Computed values

The removal of one surface atom as H2O(g) on rearranged bare monoclinic ZrO₂(001) after adsorption of 8.4 HF/nm² (periodic surface cell, 1.07 nm² in area) was studied in rev-vdW-DF2//r2SCAN+rVV10 (remark: not checked against measurements; a rebuilt layer, which a real surface needn't reach; an upper bound), where its lowest-energy removal cost among the sites examined, any ligands taken off the surface equals 0.81 eV.